Crystal; Space group; Case; Theory; Remark; E_surf [J m-2]
Si2BAs; R3m; (11-20) surface; r2SCAN+rVV10; -; 1.48
(021) ZnBiRbTe3 surface; Cmcm; -; r2SCAN+rVV10; -; 0.34
GdFe4B; P6/mmm; (10-11) surface; r2SCAN; -; 2.17
(11-21) Zn3Pt2Y surface; P6/mmm; -; r2SCAN; -; 1.42
Ta3Ni4; I4/mmm; (107) surface, no spin; r2SCAN; -; 2.81
(201) Ca8Mg8SiO32As7F8 surface; C2; -; r2SCAN; may be polar; 0.80
Ta11V4; P42/mnm; (101) surface; r2SCAN; -; 2.71
Ti7PtAl24; P4/mmm; (001) surface; r2SCAN; -; 1.71
(311) cubic BAs surface; F-43m; -; r2SCAN; may be polar; 1.94
(1-11) Sn15HfH64 surface; P1; -; r2SCAN+rVV10; -; 0.08
(100) Sc2ZnS4 surface; Fd-3m; -; r2SCAN; may be polar; 0.80
Y2AuTe; Cmcm; (010) surface; r2SCAN; -; 0.28
(100) RuZr5Sb2 surface; I4/mcm; -; PBEsol; -; 1.30
Na3Mo2N5; I41; (121) surface; r2SCAN; may be polar; 0.94
(21-30) In3Ir2Sc3 surface; P-62m; -; r2SCAN; -; 1.39
YZr4N4; I4/m; (110) surface; r2SCAN+rVV10; -; 2.16
(11-1) Na3GeTe3 surface; P2_1/c; -; r2SCAN+rVV10; -; 0.31
(10-12) AuErGe surface; P6_3mc; -; r2SCAN; -; 1.19
(001) Ni2CuO4 surface; C2/m; -; r2SCAN; -; 0.80
(111) Al27Cu9As18TeSe17 surface; Pmm2; -; r2SCAN; may be polar; 0.85
(110) Mg3PON3 surface; Pmn2_1; -; r2SCAN+rVV10; -; 1.74
(110) In32AsP31 surface; P-43m; -; r2SCAN+rVV10; -; 0.84
(611) Zr4Sb3 surface; I-43d; -; r2SCAN; -; 1.18
(001) Pt7Rh16Mo surface; Cm; -; r2SCAN; -; 2.46
(11-21) Cu2Pt3Ba surface; P6/mmm; -; r2SCAN; -; 1.42
(01-15) Zn3Ni4Mn surface; R-3m; -; r2SCAN; -; 1.98
(001) AlCo2Lu2 surface; Immm; -; r2SCAN; -; 1.36
(401) Ni3ZrAs2 surface; C2/m; no spin; r2SCAN+rVV10; -; 1.49
Ba6Hf5S16; I4/mmm; (001) surface; r2SCAN+rVV10; -; 0.45
(021) Sn2Ag3Te4 surface; C2/c; -; r2SCAN+rVV10; -; 0.41
CuCd2InS4; I-4; (110) surface; r2SCAN+rVV10; -; 0.75
(001) Lu2PbO2 surface; I4/mmm; -; r2SCAN; -; 1.29